Ga6P3As2Sb in P3m1, no. 156
functional: DFT-LDA
computed band gap: 0.00 eV

AgCuZnSiS4 in I-4, no. 82
functional: HSE06 hybrid DFT
computed band gap: 2.38 eV

NbTiB4 in P6/mmm, no. 191
functional: HSEsol+SOC
computed band gap: 0.00 eV

BaSrZnO2Br2 in Cm
functional: HSE06 hybrid DFT
computed band gap: 5.12 eV

ZrPdAl in P63/mmc, no. 194, on the lattice of ZrNiAl
functional: DFT (PBEsol)
computed band gap: 0.00 eV

InAl5As3P3 in P3m1, no. 156
functional: WC
computed band gap: 0.57 eV

PtAg in P-6m2
functional: HSE06 hybrid DFT
computed band gap: 0.00 eV

TaHfMoS6 in P3m1, no. 156
functional: DFT (PBEsol)
computed band gap: 0.00 eV